First-principles data

Crystal	Case	Method	Remark	Result
reaction Ru(dmbd)(CO)3* → Ru(dmbd)(CO)2* + CO* on Ru(10-11)	dmbd: 2,3-dimethylbutadiene	harmonic transition-state theory on optB88-vdW//rev-vdW-DF2	the same calculation in rev-vdW-DF2 missed its lab check on barriers; it probably has a faster way to split	log₁₀ of the forward rate constant kf (s⁻¹) at 200 °C 12.7; log₁₀ of the forward rate constant kf (s⁻¹) at 300 °C 12.7; log₁₀ of the forward rate constant kf (s⁻¹) at 400 °C 12.7; log10 of the reverse reaction rate per site in s⁻¹ at unit coverages and 300 °C 7.2; log10 of the reaction probability per gas-surface collision at 300 °C 0.0
splitting of an adsorbed H2 molecule into 2 H adatoms on C-precovered Mo(321), C coverage 7.2 nm⁻²	in-plane cell area 1.11 nm²	harmonic transition-state theory on rev-vdW-DF2	this method missed its lab check on clean surfaces' barriers; the surface itself rearranges	log₁₀ of the forward rate constant kf (s⁻¹) at 200 °C 12.8; log₁₀ of the forward rate constant kf (s⁻¹) at 300 °C 12.8; log₁₀ of the forward rate constant kf (s⁻¹) at 400 °C 12.8; log10 of the reverse reaction rate per site in s⁻¹ at unit coverages and 300 °C 6.7; log10 γ (reaction probability per gas-phase collision with the surface, no blocking by the layer, 300 °C) 0.0
C2H5(a) → CH3CH(a) + H(a) on the Ir(211) facet	-	harmonic transition-state theory on rev-vdW-DF2	this method missed its lab check on barriers	log₁₀ of the forward rate constant kf (s⁻¹) at 200 °C 12.6; log₁₀ of the forward rate constant kf (s⁻¹) at 300 °C 12.7; log₁₀ of the forward rate constant kf (s⁻¹) at 400 °C 12.7; log10 of the reverse reaction rate per site in s⁻¹ at unit coverages and 300 °C 7.2
H2O + Cl → HCl + OH reaction with all species adsorbed on Rh(211)	-	harmonic transition-state theory on rev-vdW-DF2	this method missed its lab check on barriers; freeing the products takes more than this barrier; a reactant or product has no intact minimum	common logarithm of the rate constant of the forward reaction in s⁻¹ per site, at 200 °C and unit coverages -0.1; common logarithm of the rate constant of the forward reaction in s⁻¹ per site, at 300 °C and unit coverages 1.9; common logarithm of the rate constant of the forward reaction in s⁻¹ per site, at 400 °C and unit coverages 3.4